First-principles data

Formula  System  Functional  Remark  Result
Ag at the (21-31) twin boundary in hcp Ru  one solute atom per 0.93 nm²  PBEsol  only its sign in r2SCAN was checked against measurements  change in ideal work of separation per segregant atom, Rice-Wang thermodynamic model, segregant at its most favourable site on either fracture surface (negative if embrittling) -1.68 eV
interstitial C at the coincidence interface of Si-terminated CoSi2(111) with two sheets of graphene  one solute atom per 1.10 nm², matched at 3:7 surface cells, rotated by 10.9°, graphene strained by 0.1% and 0.1%  r2SCAN+rVV10  the same calculation in r2SCAN missed its lab check; an idealized interface, with no sites tried inside the graphene; it's nearly two separate defects in one place; on the faces it's nearly two separate defects  Rice-Wang change in work of separation per solute atom, solute on the CoSi2 fracture surface (negative if embrittling) -0.03 eV
substitutional Co on the Al site at the Σ3 (112)[1-10] symmetric tilt grain boundary of CsCl-type RhAl  A = 0.87 nm² per solute  r2SCAN  not checked against measurements  change in ideal work of separation per segregant atom, Rice-Wang thermodynamic model, segregant at its most favourable site on either fracture surface (negative if embrittling) 0.43 eV; segregation-induced change in ideal work of fracture per unit area, solute at its most stable site on either fracture surface 0.08 J/m2; segregation energy at the free surface for the solute in its preferred site on either fracture surface, zero at a substitutional site in bulk RhAl (negative = segregates) 0.21 eV
Pd at the coincidence interface of Cu(111) with Al-terminated wurtzite AlN(0001)  one solute atom per 0.72 nm², matched at 13:9 surface cells, rotated by 13.9°, AlN strained by -2.2% and -2.2%  RPBE  the same calculation in r2SCAN missed its lab check; an idealized interface, with no sites tried inside the AlN; the conductor would break within itself first  ΔW_sep per solute atom (Rice-Wang), solute on the Cu fracture surface, negative for embrittlement 0.24 eV